RPBE predicts that NH adsorbed on Ru(0001), with a full layer of H in fcc hollows (coverage 0.99 per nm², intact) (remark: at best metastable, as a reacted form is lower in r2SCAN+rVV10; a bond of the surface opens) has a length of the shortest adsorbate-to-surface N-Ru bond of 2.01 angstrom.

rev-vdW-DF2 predicts that SiCl2N(CH3)2 adsorbed on Ru/Si-terminated CsCl-type RuSi(110) has a d(N_ads–Ru_surf), shortest of 2.32 angstrom, a d(Si_ads–Ru_surf), shortest of 2.36 angstrom, an intra-adsorbate C–N bond length of 1.49 angstrom, an intra-adsorbate N–Si bond length of 1.87 angstrom and an intra-adsorbate Si–Cl bond length of 2.11 angstrom.

vdW-DF2 gives ZrCp(NMe2)3 adsorbed on bare RuAl(110) (associative (non-dissociative) adsorption at 1.00 nm⁻²) a length of the shortest adsorbate-to-surface N-Ru bond of 2.36 angstrom.

r²SCAN+rVV10 predicts that BuNH2 adsorbed on bare RuO2(110) (associative (non-dissociative) adsorption at 0.85 nm⁻²) (remark: the slab's magnetism is unchecked; the slab's magnetism is probably much exaggerated) has a length of the shortest adsorbate-to-surface N-Ru bond of 2.16 angstrom, a length of the shortest adsorbate-to-surface H-Ru bond of 2.00 angstrom, a smallest H-acceptor separation among adsorbate-donated N-H···O hydrogen bonds of 2.13 angstrom, a largest change in C–N bond distance upon adsorption of 0.030 angstrom, a largest change in C–H bond distance upon adsorption of 0.019 angstrom and a largest change in N–H bond distance upon adsorption of 0.012 angstrom.